When a Ti atom occupying a C lattice site in 3C-silicon carbide (charge state +1, 1 unpaired electron, off-center Ti, resembling a vacancy-interstitial pair) is calculated with PBEsol (partly with r²SCAN force constants) + T-matrix (remark: not checked against measurements; the defect's scattering is probably a little low; a charged defect's resonance can depend on the cell's size; leaves out scattering by the defect's spin or reorientation; from a small supercell, whose images affect the defect strongly; sensitive to a small gap between the defect's levels), the lowest resonant phonon-scattering frequency (sharp or broad, from the scattering phase shifts) is 4.7 THz.